Calculated properties

hcp Li (P6₃/mmc) (+3% uniaxial strain along [0001], other dimensions held) was studied in DFT (PBE), where its ρλ perpendicular to the c-axis equals 9.303 10⁻¹⁶ Ω m² and its ρ × λ parallel to the c axis equals 10.79 10⁻¹⁶ Ω m².